Simulation summary

When solid C12H27S3Sb (SMILES CC(C)(C)[S][Sb]([S]C(C)(C)C)[S]C(C)(C)C) (molecular crystal, space group P63, 2 formula units per primitive cell, an ordered model of a disordered crystal) is calculated with rev-vdW-DF2 (remark: this method missed its lab check on differences between like compounds; this functional's sublimation energies depend on the pseudopotentials), the molar enthalpy of sublimation at T = 298 K is 127.3 kJ mol⁻¹.
When solid Gd(C12H22NO2)3 (C12H22NO2 has SMILES CCC(C=C([O-])C(C)(C)C)=NCCOC) (molecular crystal, space group P$\bar{1}$, Z = 2 in the primitive cell, hypothetical structure based on the Nd analogue) is calculated with PBE0-D4//rev-vdW-DF2 (remark: the same calculation in rev-vdW-DF2 missed its lab check on differences between like compounds), the molar enthalpy of sublimation at T = 298 K is 145.3 kJ mol⁻¹.